DFT results

Ga2GeTe (Pmn21, no. 31) by r2SCAN → volume per atom 27 A^3/atom
Sr3C (Cmme) by r2SCAN → longest Sr bond length in the first coordination shell 4.538 Å
SrHOBr (P63mc, no. 186) by r2SCAN → bulk elastic modulus 37 GPa
Pd7Cd (Fm-3m, no. 225) by GFN1-xTB (tight binding) → frequency of the lowest Γ-point optical mode (negative values denote imaginary frequencies) 67.68 cm^-1
InZnI3 (C2/m, no. 12) by evGW0@r2SCAN → computed minimum direct energy gap 4.421 eV, median optical transition energy 7.223 eV
CaTiN2O8 (C2/m, no. 12) by PBEsol → computed minimum direct energy gap 1.608 eV
β-GaS (P63/mmc, no. 194) by MS1 → CBM effective mass 0.49 m0
Li3Tl (Fm-3m, no. 225) by TM → DOS within ~0.2 eV of E_F 0.374 states/eV per atom, mean magnitude of the group velocity on the Fermi surface 8.819 10⁵ m/s
LuRh2Ni (P4/mmm, no. 123), at the lattice parameters of LuPt2Ni by PBEsol → average nearest-neighbour interatomic distance 2.792 Å, ⟨d_NN⟩ (Rh site, 12-fold coordination) 2.793 Å
CF5NS2 (P-1), +2% biaxial strain in the (100) plane, other dimensions held by HSE06+D3 → average nearest-neighbour interatomic distance 1.492 Å, minimum distance from C to its nearest neighbors 1.216 Å, longest C bond length in the first coordination shell 1.216 Å
Cd2HgS2Te (Imm2, no. 44) by HSE06 → computed minimum direct energy gap 0.949 eV
SrTaBiO6 (P312, no. 149) by mBJ → CBM effective mass 0.77 m0
LaMg5Ga2 (Immm) by PBEsol → formation enthalpy -0.3 eV atom⁻¹
Co7Ni5 (Pmm2, no. 25), uniaxial strain ε = +3% along [001] by HISS → computed band-gap energy 0.0 eV
MgHg5S2Te4 (P3m1, no. 156), +2.4% (0001) biaxial strain, out-of-plane dimension fixed by PET-MAD-S 1.6+D3(BJ) (machine-learned potential) → energy relative to the unstrained structure 10.33 meV atom⁻¹, average in-plane stress (tensile positive) 2.086 GPa
CsIBr (Cm) by HSE06 → computed minimum direct energy gap 2.131 eV